## Zr2NiSb in Amm2, #38
OFR2 results
D(E) averaged from about 0.2 eV below to about 0.2 eV above EF: 0.998 states/eV per atom
Fermi-surface average of vF: 2.153 10⁵ m/s

## In5PAs2Sb2 in C2/m, #12
PBEsol results
D(E) averaged from about 0.2 eV below to about 0.2 eV above EF: 0.495 states/eV per atom
Hill shear modulus: 19.94 GPa
Hill-averaged Young's modulus: 54.19 GPa
Poisson's ratio from the Hill-averaged bulk and shear moduli: 0.359
polycrystalline longitudinal sound velocity: 3.624 km/s
vt (polycrystal): 1.701 km/s

## YRhAuCu in Pmmm, #47, cell parameters taken from YRhAuAg
PBEsol results
D(E) averaged from about 0.2 eV below to about 0.2 eV above EF: 0.139 states/eV per atom
direction-averaged Drude plasma frequency: 3.396 eV
bulk resistivity × MFP, directional mean: 34.32 10⁻¹⁶ Ω m²

## Er4PSb3 in Cmmm, #65
PBEsol results
D(E) averaged from about 0.2 eV below to about 0.2 eV above EF: 3.336 states/eV per atom
spin polarization near the Fermi level: -88.53 %
largest single-site spin moment (m_max): 2.612 μB

## Sn4CGe3 in P-4m2, #115
rev-vdW-DF2 results
D(E) averaged from about 0.2 eV below to about 0.2 eV above EF: 0.160 states/eV per atom

## HfZrCTe in P63mc, #186
PBEsol results
D(E) averaged from about 0.2 eV below to about 0.2 eV above EF: 0.233 states/eV per atom
Hill shear modulus: 103.8 GPa
Hill-averaged Young's modulus: 253.8 GPa
single-crystal elastic constant C11: 268.0 GPa
single-crystal elastic constant C12: 79.71 GPa
single-crystal elastic constant C13: 97.34 GPa

## NdRhIn2 in Cmcm, #63
r2SCAN+SOC results
D(E) averaged from about 0.2 eV below to about 0.2 eV above EF: 0.658 states/eV per atom
largest single-site spin moment (m_max): 2.885 μB
maximum absolute site-resolved orbital moment m_orb: 0.643 μB

## Nb2Al in I4/mmm, #139
r2SCAN results
D(E) averaged from about 0.2 eV below to about 0.2 eV above EF: 1.018 states/eV per atom
Fermi-surface average of vF: 2.826 10⁵ m/s

## SrPt2ZnCd in I-4m2, #119
r2SCAN+SOC results
D(E) averaged from about 0.2 eV below to about 0.2 eV above EF: 0.382 states/eV per atom

## Ti2Ge in P4/nmm, #129
PBEsol results
D(E) averaged from about 0.2 eV below to about 0.2 eV above EF: 0.873 states/eV per atom
direction-averaged Drude plasma frequency: 3.575 eV
intraband plasma energy for polarisation parallel to the basal plane: 4.042 eV
c-axis Drude plasma frequency: 2.378 eV
bulk resistivity × MFP, directional mean: 12.73 10⁻¹⁶ Ω m²
basal-plane resistivity scaling figure of merit (ρ0λ): 10.07 10⁻¹⁶ Ω m²

## Y2ZnIn in P4/mmm, +2.4% uniaxial strain along [001]
WC results
D(E) averaged from about 0.2 eV below to about 0.2 eV above EF: 0.768 states/eV per atom
Fermi-surface average of vF: 3.179 10⁵ m/s

## SnGeSc2S5 in R3m, #160
rVV10 results
D(E) averaged from about 0.2 eV below to about 0.2 eV above EF: 0.190 states/eV per atom
Hill shear modulus: 17.68 GPa
Hill-averaged Young's modulus: 44.59 GPa
single-crystal elastic constant C11: 89.63 GPa
single-crystal elastic constant C12: 29.54 GPa
single-crystal elastic constant C13: 19.07 GPa

## ZrMoZn4 in F-43m, +0.5% biaxial strain in the (111) plane
LDA results
D(E) averaged from about 0.2 eV below to about 0.2 eV above EF: 0.478 states/eV per atom
ΔE vs. the undeformed cell: 0.740 meV atom⁻¹
avg. in-plane stress (+ = tension): 1.514 GPa

## A15 V3Ge, [110] axis strained uniaxially by -2.4%
HISS results
D(E) averaged from about 0.2 eV below to about 0.2 eV above EF: 0.624 states/eV per atom
ΔE vs. the undeformed cell: -0.124 meV atom⁻¹
longitudinal stress in uniaxial tension (+) or compression (−): -0.759 GPa

## NbCu3 in I4/mmm, #139
PBEsol results
D(E) averaged from about 0.2 eV below to about 0.2 eV above EF: 0.377 states/eV per atom
Fermi-surface average of vF: 4.038 10⁵ m/s
Hill shear modulus: 54.04 GPa
Hill-averaged Young's modulus: 147.7 GPa
direction-averaged Drude plasma frequency: 3.613 eV
bulk resistivity × MFP, directional mean: 16.83 10⁻¹⁶ Ω m²

## CSi3 in Fmm2, #42
LDA results
D(E) averaged from about 0.2 eV below to about 0.2 eV above EF: 0.113 states/eV per atom